Calculated properties

Task: estimate the EAM (force field) result for TiMoCoAl (Pmmm) (remark: doubtful: it relaxed to a cell whose proportions differ from the given one's by over 8%; without LO-TO splitting).
Answer: highest zone-center phonon 303 cm⁻¹

Q: What does PET-OMat-S+D3(BJ) (machine-learned potential) give for Ga4TeSe2S (P3m1)?
A: The elastic constant C44 is 8.24 GPa.

Task: estimate the PBE result for Mg3CO (Cmme) (at 4 GPa).
Answer: density of states within about 0.2 eV of the Fermi level 0.082 states/eV per atom

Q: What does SCAN give for Rb₃ScCl₆ (Fm3̄m) (remark: doubtful)?
A: The hole mass (harmonic mean over directions) is 2.666 m_e.

Q: What does GFN1-xTB (tight binding) give for GeCSi₁₀ (Cm) (shear strain of +1.12% between the [010] and [001] directions) (remark: without LO-TO splitting)?
A: The highest zone-center phonon is 603 cm⁻¹.

Q: What does PBE0 give for TiGeO₄ (P4̄2₁m) (-1.5% (001) biaxial strain)?
A: The theoretical band gap is 3.95 eV.

Q: What does r2SCAN give for SnSi₇C₈ (R3m)?
A: The electron effective mass is 0.44 electron masses.

Q: What does SCAN give for CsCl-type CsBr (Pm3̄m)?
A: The theoretical band gap is 4.93 eV.
Experiment gives it a band gap of 7.3 eV.

Q: What does PBEsol give for Nb₂CoCuSn₂ (P3m1) (+3% [11̄00] uniaxial strain)?
A: The density of states within about 0.2 eV of the Fermi level is 0.821 states/eV per atom, the energy relative to the unstrained cell is 5.329 meV/atom and the uniaxial stress, positive in tension is 3.040 GPa.

Q: What does SCAN give for MnZnO2 (Pmc21)?
A: The magnetic moment is 1.25 μB per atom.

Task: estimate the HSE06 result for an ultrathin sheet of SnMoSe₃S (remark: doubtful: this k-mesh is coarse for a metal).
Answer: work function 5.75 eV

Task: estimate the revPBE+D3(BJ) result for Cd₅Se₄Te (I4̄m2) (remark: without LO-TO splitting).
Answer: highest zone-center phonon 199 cm⁻¹